Calculations on Sb2SO6 (C2/c, monoclinic) with HSE06 yield a computed minimum vertical band gap of 4.535 eV.
Calculations on tungsten(III) chloride (WCl3) (R-3c, rhombohedral) with PBEsol (remark: doubtful: a missing or small moment may come from starting with too little spin, or none) yield a lowest zone-center optical phonon frequency (negative if imaginary) of 101.9 cm^-1.
With MACE-MPA-0 (machine-learned potential), we obtain for Rh5Pb (R32, rhombohedral) a lowest zone-center optical phonon frequency (negative if imaginary) of 71.01 cm^-1.
Calculations on SnSiO4 (I-4, tetragonal) (+3% equibiaxial strain in (001)) with DD-r2SCANH yield a computed minimum vertical band gap of 7.983 eV.